r²SCAN+rVV10 run on KInTe2 in I4/mcm finished: area-averaged γ of the equilibrium crystal shape (ECS) = 0.36 J/m2, proportion of the equilibrium particle surface occupied by the dominant facet type = 40 %, flatness of the Wulff polyhedron = 1, elongation of the Wulff shape = 1.74, degree of sphericity of the equilibrium crystal habit = 0.92, ΔEf (5 nm particle) = -0.784 eV per atom
r2SCAN meta-GGA run on orthorhombic TaV2C in C2221, orthorhombic finished: area-averaged γ of the equilibrium crystal shape (ECS) = 3.14 J/m2, proportion of the equilibrium particle surface occupied by the dominant facet type = 31 %, flatness of the Wulff polyhedron = 1.02, elongation of the Wulff shape = 1.02, degree of sphericity of the equilibrium crystal habit = 0.97, ΔEf (5 nm particle) = -0.096 eV per atom